Computed values

Q: What does PBEsol ΔSCF on r²SCAN+rVV10 geometries give for a Sr atom (bonded to 10 C, and to 3 O of the surface) of intact adsorbed SrCp2 on α-cristobalite SiO2(101) with 4.9 single silanols per nm² (coverage 0.61 per nm²) (remark: not checked against measurements)?
A: The core-level Sr 3d5/2 binding-energy shift (relative to Sr bonded to 10 C in gaseous SrCp2) is -1.40 eV.

Q: What does DD-r²SCAN give for Sn on Ga's site next to a vacancy of Ga in InGaZnO4 (P2/m) (with its cations ordered, net spin 2 μB at charge 0 and 1 μB at charge -1) (remark: one charge is never the lowest (negative U); the spin is unsure; from an extrapolated curve; such barriers missed their lab check, and real ones can be far lower)?
A: The classical electron capture barrier at charge 0 from the configuration coordinate diagram is 0.18 eV and the classical hole capture barrier at charge -1 from the configuration coordinate diagram is 0.22 eV.

Task: estimate the transition-state theory with Eckart tunneling on PW6B95-D3(BJ)//ωB97X-D3(BJ) result for the vapor-phase ligand metathesis of RuF5 with GeH4 giving RuHF4 and GeH3F (remark: not checked against measurements; overstated, as the saddle lies below the reactants).
Answer: log10 of the high-pressure-limit rate constant (cm³ molecule⁻¹ s⁻¹) at 100 °C -9.5, log10 of the high-pressure-limit rate constant (cm³ molecule⁻¹ s⁻¹) at 200 °C -9.6, log10 of the high-pressure-limit rate constant (cm³ molecule⁻¹ s⁻¹) at 300 °C -9.8 and log10 of the high-pressure-limit rate constant (cm³ molecule⁻¹ s⁻¹) at 400 °C -10.1

Q: What does r²SCAN with HSE06 band edges + a polaron self-interaction correction give for Li_Sc in ScAl7N8 (Cm, no. 8) (ordered alloy)?
A: The zero-phonon line (ZPL) for electron capture at q = -1 is 3.05 eV, the reorganization energy for electron capture by the q = -1 defect is 0.76 eV, the mean phonon energy of the q → q − 1 electron-capture transition with q = -1 is 75 meV, the lower bound on the Huang–Rhys factor S for electron capture in charge state -1 is 10.1, the classical barrier for electron capture by multiphonon emission at a center of charge -1 is 1.71 eV and the luminescence band width at 300 K for capture of an electron by the defect with charge -1 is 0.60 eV.

Task: estimate the rev-vdW-DF2 result for the step in which adsorbed CH3C(O)2CHC(CH)O and adsorbed O react to give adsorbed CH3C(O)2CHC(C)O and adsorbed OH on Ir(100) (remark: this method missed its lab check).
Answer: reaction barrier referenced to the separately adsorbed reactants 1.00 eV

Q: What does rev-vdW-DF2 on r²SCAN+rVV10 geometries give for the reaction Te-O + H2O → Te-OH + H-O of one molecule with one Te-O bond in amorphous TeO2 (at one 2.13 Å bond picked for a low transition state, with the attacked Te bonded to 4 O, and the leaving O to 2 Te at an angle of 112° to the bond) (remark: barely checked against measurements; a learned potential made the glass; other bonds change too; probably about 0.2 eV too low, to judge by coupled cluster on molecules; includes the molecule's move from another atom, where it may react more easily; a higher saddle may lie on the way)?
A: The activation energy Ea from the lowest-energy pre-reaction state at the bond is 0.46 eV.

Q: What does r²SCAN molecular dynamics give for the recoil ejection of HfBr from the surface of hydroxylated monoclinic HfO2(001), with 7.6 bridging OH per nm², then modified (OH replaced by Br: 0.9 per nm²) (HfBr given 17.0 eV along the outward surface normal as one unit, bound by 6 Hf-O bonds, Hf 2.44 Å beneath the top atom, 1.06 nm² cell, T = 0 K, one MD run, leaving fragment counted as the kicked atoms and any ligands that stayed on them, without those that detached) (remark: may be off, as the trajectory didn't conserve energy well)?
A: The restoring force on the departing fragment at 149.56 fs is 0.99 eV/Å, the restoring force on the departing fragment at 190.7 fs is 0.05 eV/Å, the restoring force on the departing fragment at 233.14 fs is 1.32 eV/Å and the restoring force on the departing fragment at 281.46 fs is 0.89 eV/Å.

Q: What does DD-PBE0 on HSE06 geometries give for the (Zr_La + N_O) complex in hexagonal La2O3 (charge +3, spin 1/2, on the O site with 4 La at a mean 2.39 Å, about C1 symmetry, nucleus: O with 1 Zr at 2.17 Å and 3 La at 2.38 to 2.47 Å, 2.81 Å from the atom with the most spin)?
A: The ¹⁷O isotropic hyperfine coupling constant is -6.77 MHz, the axial component of the ¹⁷O hyperfine tensor, (A∥ − A_iso)/2 is -3.61 MHz, the ¹⁷O quadrupolar coupling constant CQ is 1.03 MHz and the N↑ − N↓ in the atom's Voronoi cell is 0.021 electrons.

Task: estimate the result of a mean-field microkinetic model on r²SCAN+rVV10//rev-vdW-DF2 (worse than guessing on published processes) for thermal ALD of Ni2Si on Ni-terminated δ-Ni2Si(100) (axes b < a < c) from Ni(CH2CHCH2)2, then SiHCl3, then H2 (doses: 10 Pa for 2 s then 100 Pa for 10 s then 100 Pa for 10 s, with 5 s purges) (remark: this model missed its lab check; growth from the precursor alone may be false; the precursor already loosens a ligand as it lands; the model has no sink for the precursor's carbon, so any that stays limits growth; self-limited growth, off the film's composition).
Answer: net Ni loading per cycle at T = 100 °C 3.4 atoms/nm²

Q: What does HSE06 hybrid DFT give for Cl_O in a-In2O3 (at an O site with original In–O bond lengths of 2.10, 2.18, 2.21 and 2.22 Å) (remark: a learned potential made the glass; not checked against measurements; one site in one model; includes a lasting rearrangement of the glass)?
A: The energy change on filling the oxygen vacancy from ½Cl2 (charge +2 before and +1 after, Fermi level at the conduction band edge, negative if favourable) is -0.92 eV.

Q: What does r²SCAN+rVV10//rev-vdW-DF2 give for the cleavage of CH2CC* into CHCC* and H* on the Al/Cu-terminated (101) surface of θ-phase CuAl2 (remark: the same calculation in rev-vdW-DF2 missed its lab check; the surface itself rearranges; the barrier may be far too high, as the path may not begin at the reactant's lowest pose)?
A: The energy barrier for the surface reaction from the adsorbed initial state is 1.39 eV.

Task: estimate the r2SCAN meta-GGA result for an O atom (bonded to 1 In, 2 Ga and 1 Zn; 2.67 Å from the defect) at an O vacancy with one H 2.9 Å away (charge -1; as H on metal; the missing O was bonded to 2 In, 1 Ga and 1 Zn; the metals nearest to the vacant site are Ga at 1.4 Å, In at 2.0 Å, In at 2.2 Å, Zn at 2.4 Å and Ga at 3.2 Å) in In-Ga-Zn oxide (amorphous, 3:1:1 metal atomic ratio) (remark: not checked against measurements; a learned potential made the glass; the structure isn't a minimum in HSE06; it may ionize in a larger cell; metals trap two of the electrons, and in HSE06 such forms are almost never as stable as charge +1; without the cell's charged background, about 0.2 eV higher per unit of positive charge; with the core hole its sign may differ).
Answer: initial-state O 1s core-level binding energy shift relative to the O average in the defect-free film 0.00 eV and O 1s binding energy shift without final-state effects, relative to the same atom in the absence of the defect -0.21 eV

Q: What does B3LYP-D4/C-PCM with no outer waters give for [Cu(C4H2O4)(H2O)2]− in water (T-shaped, singlet, ligand bound by 1 carboxyl O; ligand, in any protonation state: maleate)?
A: The harmonic frequency of the highest-energy normal mode is 3818 cm^-1.

Q: What does r²SCAN on r²SCAN+rVV10 geometries give for one He atom in As2Se3 in the amorphous state (lowest-energy site in one cell, centered 3.1 Å from the nearest atom of the pristine glass, shortest contact He–As 3.20 Å) (remark: not checked against measurements; a learned potential made the glass)?
A: The incorporation energy E_inc (free-gas reference, negative means bound) is 0.07 eV.

Q: What does HSE06-D3(BJ) give for the band of the umbrella of CH3 bonded to Si (3 modes per cell) at the reacting site after the step N-H* + SiMe3(NMe2) → N-SiMe3* + HNMe2 on β-Si3N4(10-10) with 4.5 NH2 and 4.5 NH per nm² (1.3 nm² cell) (remark: not checked against measurements; the product may have lower forms)?
A: The integrated IR absorption intensity per cell, polarised along the surface normal is 30 km/mol.

Q: What does r2SCAN meta-GGA give for the (v_O + W_Hf) complex in HfZrO4 (Pc, no. 7) (polar orthorhombic phase, alternating Hf/Zr (001) layers, charge state -2, O site coordinated by 2 Zr (2.04–2.16 Å) and 1 Hf (2.13 Å))?
A: The Bader charge of one O atom 3.1 Å from the defect center is -1.34 e, the Bader charge of one Hf atom 3.2 Å from the defect center is 2.59 e, the Bader charge of one O atom 3.2 Å from the defect center is -1.34 e, the Bader charge of one O atom 3.4 Å from the defect center is -1.35 e, the q_Bader(O) averaged over 2 atoms 3.5 Å from the defect center is -1.35 e and the Bader charge of one O atom 3.6 Å from the defect center is -1.35 e.